First-principles data

Within r2SCAN+rVV10, Li2Mg5In2O9 (C2/m, monoclinic) is found to have a shear modulus of 104 GPa and a Young's modulus of 253 GPa.
B5CN4(102) (Pmma, orthorhombic) was studied in r²SCAN, where its surface energy per unit area equals 3.2 J m-2.